DFT results

Q: What does vdW-DF-cx give for trigonal SnReS₃Se (space group No. 156)?
A: The average DOS within approximately ±0.2 eV of the Fermi level is 0.405 states/eV per atom.

Q: What does hybrid DFT (HSE06) give for tetragonal PdNiGe (space group No. 129)?
A: The average DOS within approximately ±0.2 eV of the Fermi level is 0.130 states/eV per atom.

Task: estimate the DFT (r2SCAN) result for tetragonal TiAgCu₂ (space group No. 139) (using the TiRhCu₂ cell parameters).
Answer: average DOS within approximately ±0.2 eV of the Fermi level 0.731 states/eV per atom, Fermi-surface average of v_F 2.771 10⁵ m/s, polarization-averaged intraband plasma energy 3.989 eV, ab-plane unscreened plasma frequency 4.670 eV, direction-averaged ρλ 12.06 10⁻¹⁶ Ω m² and basal-plane ρλ 9.091 10⁻¹⁶ Ω m²

Task: estimate the DFT (r2SCAN) result for TiV5Sb2 (space group P-4m2).
Answer: average DOS within approximately ±0.2 eV of the Fermi level 0.978 states/eV per atom

Q: What does PBEsol+SOC give for tetragonal Ti₃Mo₂Pt (space group No. 123) (6 GPa)?
A: The average DOS within approximately ±0.2 eV of the Fermi level is 0.983 states/eV per atom.

Q: What does hybrid DFT (HSE06) give for tetragonal Ba₂VS₂Se₂ (space group No. 139) (using the Ba₂TaS₂Se₂ cell parameters)?
A: The average DOS within approximately ±0.2 eV of the Fermi level is 0.269 states/eV per atom, the electron spin polarization in an energy window around E_F is 98.87 % and the maximum local spin moment is 1.680 Bohr magnetons.

Task: estimate the hybrid DFT (HSE06) result for hexagonal NbS (space group No. 187) (+2% (101̄0) biaxial strain, out-of-plane dimension fixed).
Answer: average DOS within approximately ±0.2 eV of the Fermi level 0.545 states/eV per atom, Fermi-surface average of v_F 6.585 10⁵ m/s, E_strain 17.46 meV atom⁻¹ and average in-plane stress (σ_xx + σ_yy)/2 (tensile > 0) 8.730 GPa

Task: estimate the DFT (LDA) result for Ga2NP (space group P3m1) (+2.4% biaxial strain in the (10-10) plane) (remark: doubtful: the average over energy may be far from the value at the Fermi level itself, and can even change the other way).
Answer: average DOS within approximately ±0.2 eV of the Fermi level 0.083 states/eV per atom

Q: What does rMS-RPBEl give for orthorhombic MoWO₅ (space group No. 38)?
A: The average DOS within approximately ±0.2 eV of the Fermi level is 0.321 states/eV per atom.

Q: What does hybrid DFT (HSE06) give for cubic VPt₃ (space group No. 221) ([001] axis strained uniaxially by -3%)?
A: The average DOS within approximately ±0.2 eV of the Fermi level is 0.440 states/eV per atom, the electron spin polarization in an energy window around E_F is 55.88 %, the maximum local spin moment is 1.924 Bohr magnetons, the E_strain is 10.22 meV atom⁻¹ and the uniaxial normal stress (compression negative) is -7.160 GPa.
In experiments on unstrained VPt3 (phase not stated), the ordered moment is 1 μB (for V, 1.7 K, atomically ordered).

Task: estimate the DFT (r2SCAN) result for monoclinic NbVB₈ (space group No. 12).
Answer: average DOS within approximately ±0.2 eV of the Fermi level 0.317 states/eV per atom

Q: What does mBEEF give for orthorhombic HfMoN₂ (space group No. 51)?
A: The average DOS within approximately ±0.2 eV of the Fermi level is 0.242 states/eV per atom.

Q: What does OFR2 give for L10 NiPd (space group P4/mmm)?
A: The average DOS within approximately ±0.2 eV of the Fermi level is 1.437 states/eV per atom, the Fermi-surface average of v_F is 2.955 10⁵ m/s, the electron spin polarization in an energy window around E_F is -76.29 % and the maximum local spin moment is 0.822 Bohr magnetons.

Q: What does DFT-PBEsol give for β-MgAgSb?
A: The average DOS within approximately ±0.2 eV of the Fermi level is 0.140 states/eV per atom.

Task: estimate the DFT-PBEsol result for hexagonal FeNi₅ (space group No. 189).
Answer: average DOS within approximately ±0.2 eV of the Fermi level 1.052 states/eV per atom, electron spin polarization in an energy window around E_F -68.92 %, arithmetic mean of the Voigt and Reuss shear moduli 95.34 GPa, Young's modulus (Voigt–Reuss–Hill average) 250.7 GPa, elastic stiffness coefficient c11 367.5 GPa and elastic stiffness coefficient c12 173.8 GPa

Q: What does DFT (r2SCAN) give for tetragonal Ti₃Mo₂Rh (space group No. 123)?
A: The average DOS within approximately ±0.2 eV of the Fermi level is 0.998 states/eV per atom.

Q: What does rSCAN give for orthorhombic SrZnInGa₂ (space group No. 44)?
A: The average DOS within approximately ±0.2 eV of the Fermi level is 0.259 states/eV per atom.

Q: What does MS-PBEl give for trigonal Pt₃SeS₃Te₂ (space group No. 156) ((0001) in-plane biaxial strain of -2.4%)?
A: The average DOS within approximately ±0.2 eV of the Fermi level is 0.244 states/eV per atom.

Task: estimate the rSCAN result for tetragonal Y₄ZnSi₃ (space group No. 123).
Answer: average DOS within approximately ±0.2 eV of the Fermi level 0.731 states/eV per atom

Task: estimate the AM05 result for tetragonal Sr₅Ga (space group No. 123) (using the Ca₅Ga cell parameters).
Answer: average DOS within approximately ±0.2 eV of the Fermi level 1.047 states/eV per atom

Task: estimate the DFT (r2SCAN) result for tetragonal Ca₄Zn (space group No. 139) (using the Sr₄Zn cell parameters).
Answer: average DOS within approximately ±0.2 eV of the Fermi level 1.071 states/eV per atom

Task: estimate the DFT (r2SCAN) result for tetragonal Ta₄Mn (space group No. 87).
Answer: average DOS within approximately ±0.2 eV of the Fermi level 0.778 states/eV per atom

Task: estimate the OFR2 result for tetragonal Nb₃Ru (space group No. 123).
Answer: average DOS within approximately ±0.2 eV of the Fermi level 0.661 states/eV per atom and Fermi-surface average of v_F 4.548 10⁵ m/s

Task: estimate the GFN1-xTB (tight binding) result for orthorhombic Ge₈SiC (space group No. 44).
Answer: average DOS within approximately ±0.2 eV of the Fermi level 0.058 states/eV per atom

Task: estimate the optB88-vdW result for tetragonal Sc₄RuCo (space group No. 97).
Answer: average DOS within approximately ±0.2 eV of the Fermi level 1.097 states/eV per atom

Q: What does BEEF-vdW give for Cd5Se4Te (space group I4/mmm)?
A: The average DOS within approximately ±0.2 eV of the Fermi level is 0.255 states/eV per atom.

Q: What does DFT (LDA) give for tetragonal CaIr₂BP (space group No. 107)?
A: The average DOS within approximately ±0.2 eV of the Fermi level is 0.257 states/eV per atom.

Q: What does BLYP give for RhAg4 (space group I4/m)?
A: The average DOS within approximately ±0.2 eV of the Fermi level is 0.507 states/eV per atom.

Task: estimate the BLYP result for hexagonal VTaCB (space group No. 187) (using the VTaCN cell parameters).
Answer: average DOS within approximately ±0.2 eV of the Fermi level 0.335 states/eV per atom and Fermi-surface average of v_F 4.363 10⁵ m/s

Task: estimate the hybrid DFT (HSE06) result for HfCuAg3Zn (space group R3m).
Answer: average DOS within approximately ±0.2 eV of the Fermi level 0.193 states/eV per atom

Task: estimate the DFT (r2SCAN) result for tetragonal IrPd (space group No. 123).
Answer: average DOS within approximately ±0.2 eV of the Fermi level 1.137 states/eV per atom, Fermi-surface average of v_F 4.286 10⁵ m/s, polarization-averaged intraband plasma energy 7.823 eV, ab-plane unscreened plasma frequency 7.952 eV, ω_p ∥ c 7.559 eV and direction-averaged ρλ 4.956 10⁻¹⁶ Ω m²

Q: What does DFT (r2SCAN) give for Pt3Rh (space group P-6m2) (on the lattice of Pt3Au)?
A: The average DOS within approximately ±0.2 eV of the Fermi level is 1.276 states/eV per atom, the Fermi-surface average of v_F is 3.918 10⁵ m/s, the electron spin polarization in an energy window around E_F is -3.20 %, the maximum local spin moment is 1.346 Bohr magnetons, the polarization-averaged intraband plasma energy is 7.008 eV and the ab-plane unscreened plasma frequency is 7.524 eV.